Computed values

Calculations on electrons in Na2Ca2(CO3)3 [Amm2] with r2SCAN + SOC yield a S (600 K, doping 1e+18 cm⁻³) of -546 uV/K, a S (600 K, doping 1e+19 cm⁻³) of -349 uV/K, a S (600 K, doping 1e+20 cm⁻³) of -165 uV/K and a S (600 K, doping 1e+21 cm⁻³) of -43 uV/K.
With HSE06 + SOC, we obtain for electron transport in Li2Sn(OH)6·2H2O [P2_1/c] a S (600 K, doping 1e+18 cm⁻³) of -499 uV/K, a S (600 K, doping 1e+19 cm⁻³) of -303 uV/K and a S (600 K, doping 1e+20 cm⁻³) of -129 uV/K.
Calculations on electron transport in In2 O6 Te1 [P321] with r2SCAN + SOC yield a S (600 K, doping 1e+18 cm⁻³) of -402 uV/K, a S (600 K, doping 1e+19 cm⁻³) of -212 uV/K and a S (600 K, doping 1e+20 cm⁻³) of -70 uV/K.
Calculations on electrons in Rb2KBiF6 [Fm-3m] with HSE06 + SOC (remark: The electrons are so heavy that they may hop rather than move in bands, which the calculation assumes) yield a S (600 K, doping 1e+18 cm⁻³) of -793 uV/K, a S (600 K, doping 1e+19 cm⁻³) of -595 uV/K, a S (600 K, doping 1e+20 cm⁻³) of -396 uV/K and a S (600 K, doping 1e+21 cm⁻³) of -190 uV/K.
With HSE06 + SOC, we obtain for hole-type charge carriers in Ca1 N2 Zr1 [R-3m] a S (600 K, doping 1e+18 cm⁻³) of 565 uV/K, a S (600 K, doping 1e+19 cm⁻³) of 368 uV/K, a S (600 K, doping 1e+20 cm⁻³) of 185 uV/K and a S (600 K, doping 1e+21 cm⁻³) of 73 uV/K.
With r2SCAN + SOC, we obtain for hole-type charge carriers in 2-MnP4 (remark: The undoped crystal's own electrons and holes change the coefficient by 10 μV/K or more up to 10¹⁸ per cm³ at 600 K and up to 10²⁰ at 900 K, and the second set's often at heavier doping and lower temperature too. Those values, of which some even have their sign reversed, hang on the gap, and on giving electrons and holes the same relaxation time. r2SCAN usually makes a gap too narrow. HSE06 gives these bands a gap of 1.52 eV) a S (600 K, doping 1e+18 cm⁻³) of 436 uV/K, a S (600 K, doping 1e+19 cm⁻³) of 511 uV/K, a S (600 K, doping 1e+20 cm⁻³) of 324 uV/K and a S (600 K, doping 1e+21 cm⁻³) of 162 uV/K.
With HSE06 + SOC, we obtain for hole-type charge carriers in Cu3 Sb4 Y3 [I-43d] a S (600 K, doping 1e+18 cm⁻³) of 302 uV/K, a S (600 K, doping 1e+19 cm⁻³) of 424 uV/K, a S (600 K, doping 1e+20 cm⁻³) of 238 uV/K and a S (600 K, doping 1e+21 cm⁻³) of 85 uV/K.
Calculations on hole-type charge carriers in quartz-type BPO4 with HSE06 + SOC yield a S (600 K, doping 1e+18 cm⁻³) of 835 uV/K, a S (600 K, doping 1e+19 cm⁻³) of 636 uV/K, a S (600 K, doping 1e+20 cm⁻³) of 438 uV/K and a S (600 K, doping 1e+21 cm⁻³) of 243 uV/K.
With r2SCAN + SOC, we obtain for electron transport in Al1 K1 O12 P4 [C2/m] a S (600 K, doping 1e+18 cm⁻³) of -508 uV/K, a S (600 K, doping 1e+19 cm⁻³) of -312 uV/K and a S (600 K, doping 1e+20 cm⁻³) of -136 uV/K.
Calculations on electrons in NaErS2 [R-3m] with DFT-HSE06 yield a S (600 K, doping 1e+18 cm⁻³) of -620 uV/K, a S (600 K, doping 1e+19 cm⁻³) of -422 uV/K, a S (600 K, doping 1e+20 cm⁻³) of -230 uV/K and a S (600 K, doping 1e+21 cm⁻³) of -80 uV/K.
With r2SCAN + SOC, we obtain for electron transport in Cl6 Cs2 Hg1 Pd1 [I4/mmm] (remark: The undoped crystal's own electrons and holes change the coefficient by 10 μV/K or more up to 10¹⁸ per cm³ at 900 K, and the second set's often at heavier doping and lower temperature too. Those values hang on the gap, and on giving electrons and holes the same relaxation time. r2SCAN usually makes a gap too narrow. HSE06 gives these bands a gap of 2.15 eV) a S (600 K, doping 1e+18 cm⁻³) of -677 uV/K, a S (600 K, doping 1e+19 cm⁻³) of -479 uV/K, a S (600 K, doping 1e+20 cm⁻³) of -285 uV/K and a S (600 K, doping 1e+21 cm⁻³) of -112 uV/K.
With HSE06 + SOC, we obtain for hole-type charge carriers in B1 Cu1 S1 Se1 [Cc] a S (600 K, doping 1e+18 cm⁻³) of 538 uV/K, a S (600 K, doping 1e+19 cm⁻³) of 344 uV/K, a S (600 K, doping 1e+20 cm⁻³) of 174 uV/K and a S (600 K, doping 1e+21 cm⁻³) of 88 uV/K.